DFT results

At the rVV10+SOC level, plutonium-site cadmium in PuBr3 (plutonium tribromide) (space group Cmcm) (1 in 6) (remark: doubtful) shows a D(E) averaged from about 0.4 eV below to about 0.4 eV above E_F of 1.041 states/eV per atom.

According to r²SCAN+SOC, Pt5Sn (space group Cmmm) has a D(E) averaged from about 0.4 eV below to about 0.4 eV above E_F of 0.723 states/eV per atom.